Computed values

Compound; Case; Theory; Remark; ¹¹⁵In quadrupole coupling C_Q (eQV_zz/h) [MHz]; EFG asymmetry parameter η
amorphous InGaZnO4 of low density (4.75 g/cm³); "In atom (with a share of the trapped electrons; neighbours O at 2.06, 2.08 and 2.15 Å; nearest metal In at 2.77 Å; 2.06 Å from the defect) at an O vacancy holding one H (charge -1; as H on metal; the missing O was bonded to 2 In and 1 Zn; nearest metals In at 2.1 Å, In at 2.1 Å, Zn at 2.2 Å, Zn at 2.7 Å and Zn at 3.6 Å)"; r²SCAN; "such values missed their lab check, which had only other elements; a learned potential made the glass; metals trap two of the electrons, and in HSE06 such forms are almost never as stable as charge +1"; -243; 0.43